First-principles data

Formula  System  Functional  Remark  Result
clean Si(001)-(2×1) surface  reaction SiH3Cl(g) → SiH2Cl* + H* (dissociative adsorption; SiH2Cl goes to the Ge atom and H to the Si atom) at the two atoms of one dimer (bare Si and bare Ge), surface cell area 2.36 nm²  r2SCAN+rVV10  -  length of the new Si-Ge bond in the product 2.37 Å; length of the new H-Si bond in the product 1.49 Å
otherwise H-covered Si0.75Ge0.25(001)-2×1, strained to the lattice of Si (−1.0%)  reaction SiH2Cl2(g) → SiH2Cl* + Cl* (dissociative adsorption; SiH2Cl goes to the Ge atom and Cl to the Si atom) at the two atoms of one dimer (bare Si and bare Ge), 2.36 nm² cell  r2SCAN+rVV10  one random arrangement of the alloy  length of the new Si-Ge bond in the product 2.37 Å; length of the new Cl-Si bond in the product 2.08 Å
Cl-passivated Ge(110)  reaction SiCl2(g) + Cl* → SiCl3* (insertion in a surface bond) at a surface Ge atom, surface cell area 1.36 nm²  r2SCAN+rVV10  includes the strain of a crowded layer  length of the new Si-Ge bond in the product 2.54 Å; length of the new Si-Cl bond in the product 2.03 Å